## Ti3Mo [R-3m]
r2SCAN results
bulk modulus: 138 GPa

## Fe3Co4Al [P4/mbm]
r2SCAN results
bulk modulus: 204 GPa